{"compound": "CH₃CH₂C(O)CCCHCHCH* + O* -> CH₃CH₂C(O)CCCHCHC* + OH* on Mo (321)", "method": "optB88-vdW//rev-vdW-DF2", "remark": "the same calculation in rev-vdW-DF2 missed its lab check", "activation energy Ea (reference: reactants adsorbed separately) [eV]": 1.43}
{"compound": "step *Ru(acac)3 + *O → *Ru(CH₃C(O)CHC(CH₂)O)(acac)2 + *OH on the (10-15) facet of ruthenium", "system": "acac: acetylacetonate", "method": "r2SCAN+rVV10//rev-vdW-DF2", "remark": "the same calculation in rev-vdW-DF2 missed its lab check", "activation energy Ea (reference: reactants adsorbed separately) [eV]": 1.06}
{"compound": "reaction Rh(MeCp)* + O* → Rh* + cyclo[C(CH3)(O)CHCHCHCH]* on Rh(111)", "method": "optB88-vdW//rev-vdW-DF2", "remark": "the same calculation in rev-vdW-DF2 missed its lab check; the saddle is only one stage's, and another may be higher; a much lower path may exist; DFT didn't follow the whole path", "activation energy Ea (reference: reactants adsorbed separately) [eV]": 2.12}
{"compound": "the reaction Ir(chd)* + O* → Ir* + cyclo[CH(O)CHCH2CH2CHCH]* on Ir(211)", "system": "chd: 1,3-cyclohexadiene", "method": "RPBE//rev-vdW-DF2", "remark": "the barrier may be far too high, as the path may not begin at the reactant's lowest pose", "activation energy Ea (reference: reactants adsorbed separately) [eV]": 3.65}